Simulation summary

## Na2Zn2SiSe (P4mm)
PBEsol results
mean atomic volume: 20.4 A^3/atom

## ordered KTa0.5Nb0.5O3 (Pm), -0.75% biaxial strain in the (001) plane
optB88-vdW results
calculated energy band gap: 1.94 eV
lab value: unstrained KTa0.5Nb0.5O3 (alloy): band gap 3.6 eV

## ordered In0.5Ga0.5S (P-6m2)
PET-OMat-S+D3(BJ) (machine-learned potential) results
lowest zone-centre optic mode frequency (negative when imaginary): 22.67 1/cm

## NiAs-type NiSe, +2% biaxial strain in the (11-20) plane
PET-MAD-S 1.6 (machine-learned potential) results
elastic strain energy: 4.128 meV atom⁻¹
average in-plane stress (σxx + σyy)/2 (tensile > 0): 2.059 GPa